Calculated properties

Tl2H2I3Br (space group Fmm2), -0.5% biaxial strain in the (001) plane by r2SCAN meta-GGA => energy difference ΔE with respect to the unstrained lattice 0.147 meV atom⁻¹, avg. in-plane stress (+ = tension) -0.147 GPa
In5AlP6 (space group P-4m2) by TPSSh => calculated band gap E_g 1.61 eV
Pt4Pd5Au3 (space group Cm) by EAM (force field) => cell volume per atom 15.3 Å³ per atom
alpha-WB (space group I4_1/amd) by DFT (PBEsol) => ρ_ab (phonon-limited, 300 K) 13.99 μΩ·cm, phonon-limited resistivity along the c axis at 300 K 19.02 μΩ·cm, λ_ep 0.455, electronic mean free path ℓ at 300 K 7.332 nm [observed: WB (β, Cmcm): resistivity = 86 μΩ cm; WB (β, orthorhombic Bf CrB-type, Cmcm): resistivity = 25 μΩ cm]
ScInS3 (space group R3c), using the ScBiS3 cell parameters by HSE06 hybrid DFT => calculated band gap E_g 2.23 eV
Pb2CdI6 (space group P-31m), pressure: 3 GPa by HSE06+D3 => a-axis length 7.517 Å, unit-cell parameter c 6.619 Å, density 6.605 g/cm^3, average nearest-neighbor distance 3.021 Å, d_min(I–first shell) 2.983 Å, distance from iodine to the furthest atom in its first coordination sphere 3.153 Å
Cu2CdGeS2Se2 (space group Fmm2) by rev-vdW-DF2 (remark: doubtful: the gap is so narrow that the bands may be crossed or inverted) => calculated band gap E_g 0.02 eV
AuSb (space group P63/mmc) by LAK => density of states N(E) averaged over approximately E_F ± 0.2 eV 0.418 states/eV per atom, average band velocity magnitude at E_F 8.501 10⁵ m/s